Computed values

* F-terminated α-cristobalite SiO2(101) (4.9 F/nm²), C atom (bonded to H, O and 2 C) of intact adsorbed AlMe2(OiPr), surface coverage 0.61 nm⁻²: HSE06 ΔSCF on r²SCAN+rVV10 geometries (remark: its lab check passed, but had no case like this) BE(C 1s) relative to E_vac of the surface prior to adsorption (single-line experimental calibration) 293.36 eV
* aminated (001)-oriented monoclinic HfO2 with surface densities of 3.8 nm⁻² for bridging NH2 and 3.8 nm⁻² for bridging OH, C atom (in C4F5; bonded to 2 F and C; C-F 1.32 Å, C-C 1.33 Å) of reacted hexafluorobutadiene (split into C4F5 (on O) and F (on Hf)), surface coverage 0.95 nm⁻²: r²SCAN ΔSCF on r²SCAN+rVV10 geometries (remark: its lab check passed, but had no case like this; the surface is metastable, as it has a lower form; other products may be lower; less sure, as electrons probably drifted into a level that the hole pulls down) BE(C 1s) relative to E_vac of the surface prior to adsorption (single-line experimental calibration) 293.97 eV